1. Nb2Ir6B (Fm-3m), (211) surface: r²SCAN surface formation energy 2.48 J m-2
2. Hf7As4 (C2/m): OFR2 V/N 18.8 Å3/atom
3. CuLa3GeSe7 (P6_3, hexagonal): HSE06 net magnetic moment μ 0.00 Bohr magnetons per atom
4. NbCuCs2Se4 (Fddd, orthorhombic): HSE06 theoretical VBM–CBM gap 2.54 eV
5. CaNi7O12 (Im-3): r²SCAN net magnetic moment μ 0.30 Bohr magnetons per atom
6. Bi2TeO6(101) surface (Cmce, orthorhombic): r²SCAN surface formation energy 0.95 J m-2
7. NbZrC2 (R-3m, rhombohedral), interstitial beryllium (Be_{i}): r²SCAN Eb of one added Be atom -2.23 eV, ΔV_rel(Be_i) 8.3 Å³, Be-induced change in net cell magnetic moment (one atom added) 0.00 μB
8. cubic spinel Ga2ZnO4: r²SCAN self-trapping energy of the hole polaron 0.20 eV, hole polaron level above the VBM 0.94 eV
9. BaSr3Ti4O12 (I4mm), Pb on Ti's site: the study of a defect (r²SCAN, against HSE06's band edges, with one trapped carrier's self-interaction removed) ΔEf of the defect at midgap under optimal growth conditions for its formation 1.02 eV
10. Al5Cu2Y (Immm, orthorhombic): r²SCAN majority-minus-minority spin polarisation of the current 0.00 %, ωp,min over all directions 4.26 eV, max. eigenvalue of the ωp tensor 5.33 eV, ρ0λ 17.0 10⁻¹⁶ Ω m², best-axis ρλ product 14.1 10⁻¹⁶ Ω m², highest ρλ among the transport axes 20.4 10⁻¹⁶ Ω m²
11. ordered In0.5Al0.5Sb (P-4m2, tetragonal): DD-RSH-CAM theoretical DD-RSH-CAM band gap 1.28 eV
12. Sr3Au4Al4 (I-43m), (321) surface: PBEsol surface formation energy 0.93 J m-2
13. GaWTi2(110) surface (Fm-3m, cubic), slab: large: r²SCAN fluorine adsorption energy calculated with the r²SCAN functional -2.394 eV
14. keithconnite (Pd20Te7): RPBE (remark: +4.21 eV on another face) ΔE_ads(OOH) at the RPBE level 3.912 eV
15. IrPrI (P-3m1, trigonal): r²SCAN+rVV10 E_exf per unit area 14.13 meV/Å²
16. TiY2N (Immm, orthorhombic): r²SCAN net magnetic moment μ 0.00 Bohr magnetons per atom
17. Mg4CdS5 (P3m1), (11-20) surface: the study of adsorption in HSE06+D4 (starting from r²SCAN+rVV10's structures) CO adsorption energy (HSE06+D4) -0.56 eV
18. Cu3Pt2Sm(30-31) surface (P6/mmm, hexagonal): r²SCAN surface formation energy 1.63 J m-2
19. Sr6Ca7 (R-3m): r²SCAN enthalpy of formation 0.01 eV/atom
20. CuIrLa (Imma, orthorhombic): r²SCAN majority-minus-minority spin polarisation of the current 0.00 %, ωp,min over all directions 3.05 eV, max. eigenvalue of the ωp tensor 3.46 eV, ρ0λ 20.4 10⁻¹⁶ Ω m², best-axis ρλ product 19.2 10⁻¹⁶ Ω m², highest ρλ among the transport axes 21.8 10⁻¹⁶ Ω m²
21. loellingite FeAs2: r²SCAN enthalpy of formation -0.13 eV/atom [observed: formation enthalpy = -44 kJ/mol, or -0.152 eV/atom (orthorhombic)]
22. Zr2Ti3Ge4 (P21/c), (11-3) surface: r²SCAN work function 3.86 eV
23. BiBa3P (P2_1/c, monoclinic): HSE06 with spin-orbit coupling HSE06 band gap including spin-orbit coupling 0.84 eV, valence-band-edge spin splitting calculated with HSE06 0.000 meV, VBM k-linear spin-splitting strength (HSE06+SOC) 0.00 eV Å, relative weight of the Rashba component in the HSE06 valence-band-edge spin texture 0.00 %, spin splitting at the bottom of the conduction band with the HSE06 hybrid functional 0.000 meV, linear spin-splitting coefficient at the conduction band minimum (HSE06) 0.00 eV Å
24. Ga2GeSe (I-42d): TASK TASK-calculated energy separation between the lowest direct gap and the fundamental gap 0.00 eV